DFT results

Compound	System	Functional	Remark	Result
GaP(110) slab, otherwise clean	reaction AsH3(g) + Cl* → AsH2* + HCl(g) (exchange with a surface group; the molecule's H atom bonds to the surface group's Cl atom, and the rest of the molecule stays on the surface) at a surface Ga atom, H adsorbed on a neighboring P atom, simulation cell of 1.25 nm²	r2SCAN+rVV10	charges from the smooth valence density	Bader charge of the reacting Ga atom at the transition state 0.88 e; Bader charge of the reacting Cl atom at the transition state -0.35 e; Bader charge of the reacting As atom at the transition state 0.18 e; Bader charge of the reacting H atom at the transition state 0.35 e
otherwise clean GaN(10-10), strained by +1.5% in its plane	reaction CH3* + H* → CH4(g) (recombinative desorption) at two bonded surface atoms (Ga-CH3 and N-H), 1.35 nm² cell	r2SCAN+rVV10	-	Bader charge of the reacting Ga atom at the transition state 1.65 e; Bader charge of the reacting N atom at the transition state -1.61 e; Bader charge of the reacting H atom at the transition state 0.34 e; Bader charge of the reacting C atom at the transition state -0.46 e